First-principles data

* a-InGaZnO₄ at a low density of 5.53 g/cm³, In atom (bonded to 5 O at 2.03 to 2.29 Å), pristine, quenched model 4: DFT-r2SCAN (remark: such values missed their lab check, which had only other elements; a learned potential made the glass) quadrupole coupling C_Q of ¹¹⁵In -216 MHz, field-gradient asymmetry η 0.63